| Compound | Case | Method | Remark | Transition-state energy above the adsorbed reactants [eV] | Saddle-point energy relative to the reactant asymptote [eV] | Transition-state energy relative to the adsorbed products [eV] | Overall barrier height including desorption, max(E_j − E_i) over all states i and later states j [eV] |
|---|---|---|---|---|---|---|---|
| hydroxylated α-cristobalite SiO2(101) (single silanols, 4.9 OH/nm²) | reaction O-H* + SiF4 → O-SiF3* + HF (first ligand exchange), 1.63 nm² supercell | RPBE//r2SCAN+rVV10 | r2SCAN+rVV10 missed its lab check on barriers | 1.24 | 1.31 | 1.08 | 1.31 |